1. Pt2In3 (space group P-3m1), Li substituting for In (11-fold site), 1 in 18: DFT-HSE06 density of states within about 0.4 eV of the Fermi energy 0.214 states/eV per atom
2. Ba4Bi2O (space group P21/m, No. 11), neutral Bi vacancy (11-fold site), 28-atom cell, from the pure elements: PBEsol+D3 (remark: doubtful: it includes the strain energy of another functional's geometry) formation enthalpy 4.31 eV